Calculations on tetragonal Ru$_{4}$GeSi$_{3}$ in #123 with r²SCAN yield a formation energy of -0.53 eV/atom.
With optPBE-vdW, we obtain for tetragonal YSc$_{2}$Ni$_{3}$ in #123 (remark: doubtful: it includes the strain energy of another functional's geometry) a formation energy of -0.50 eV/atom.
With HSE06, we obtain for CaMgC3 in Pmn21 a formation energy of 0.02 eV/atom.
With OFR2, we obtain for monoclinic Pd$_{3}$AuSn in #15 (remark: doubtful: it includes the strain energy of another functional's geometry) a formation energy of -0.35 eV/atom.
With PBEsol, we obtain for rhombohedral CsLiTlBi in #160 a formation energy of -0.36 eV/atom.
With HSE06, we obtain for tetragonal Y$_{2}$RhAl$_{8}$ in #123 a formation energy of -0.65 eV/atom.
Calculations on hexagonal Ba$_{3}$MnN$_{3}$ in #176 with r²SCAN+rVV10 (remark: doubtful: it includes the strain energy of another functional's geometry) yield a formation energy of -0.89 eV/atom.
With PET-OMat-S (machine-learned potential), we obtain for orthorhombic CaPdAs$_{2}$ in #63 a formation energy of -0.73 eV/atom.
With MACE-MPA-0 (machine-learned potential), we obtain for orthorhombic CoGeTe in #61 a formation energy of -0.25 eV/atom.
Calculations on RbSrCl2Br in #127 with PBEsol+D3(BJ) (remark: doubtful: it includes the strain energy of another functional's geometry) yield a formation energy of -2.36 eV/atom.
Calculations on monoclinic Ca$_{2}$Pd$_{3}$RhGe$_{2}$P$_{2}$ in #5 with MACE-MPA-0 (machine-learned potential) yield a formation energy of -0.81 eV/atom.
With r²SCAN, we obtain for tetragonal SrScHfPt$_{2}$ in #119 a formation energy of -0.99 eV/atom.
With WC, we obtain for triclinic LaY$_{5}$Sb$_{4}$As$_{2}$ in #1 (remark: doubtful: it includes the strain energy of another functional's geometry) a formation energy of -1.33 eV/atom.
Calculations on monoclinic Hg$_{3}$TeSe$_{2}$ in #6 with r²SCAN yield a formation energy of -0.21 eV/atom.
With r²SCAN, we obtain for Cs2Tl3I2Br3 in C2/m a formation energy of -1.38 eV/atom.
Calculations on trigonal Co$_{2}$AuCuSn$_{4}$ in #164 with SevenNet-0 (machine-learned potential) yield a formation energy of -0.10 eV/atom.
With WC, we obtain for monoclinic Co$_{4}$P$_{4}$Te$_{3}$Se in #7 (remark: doubtful: it includes the strain energy of another functional's geometry) a formation energy of -0.35 eV/atom.
Calculations on monoclinic Mo$_{2}$SSe$_{3}$ in #6 with rev-vdW-DF2 yield a formation energy of -0.65 eV/atom.
Calculations on Al4Ga3B3P8As2 in Cm with r²SCAN yield a formation energy of -0.36 eV/atom.
Calculations on orthorhombic InTeS in #63 with HSE06 (remark: doubtful: it includes the strain energy of another functional's geometry) yield a formation energy of -0.38 eV/atom.
With PET-OMat-S (machine-learned potential), we obtain for tetragonal Cs$_{3}$Au$_{2}$Br in #123 a formation energy of -0.85 eV/atom.
Calculations on monoclinic Cs$_{2}$MoO$_{2}$S$_{2}$ in #15 with PBEsol yield a formation energy of -1.59 eV/atom.
With HSE06, we obtain for trigonal ScPbIO$_{6}$ in #149 (remark: doubtful: it includes the strain energy of another functional's geometry) a formation energy of -1.51 eV/atom.
Calculations on tetragonal Ti$_{4}$IrAu in #123 with PET-OMAD-S (machine-learned potential) (remark: doubtful: it relaxed to a cell whose proportions differ from the given one's by over 8%) yield a formation energy of -0.53 eV/atom.